Computed values

When GeTe (R3m) (polar rhombohedral structure, in biaxial tension in (11-20), equal strains in the plane, free along its normal) is calculated with DFT-r2SCAN (remark: past the first instability in r2SCAN), the strain energy (at 8% biaxial strain) is 57.3 meV/atom, the strain energy (at 10% biaxial strain) is 82.1 meV/atom, the strain energy (at 12% biaxial strain) is 108.4 meV/atom, the strain energy (at 14% biaxial strain) is 135.1 meV/atom and the strain energy (at 16% biaxial strain) is 161.2 meV/atom.